HISS gives Ba3SrAsBiO (Imm2) an incompressibility of 39 GPa.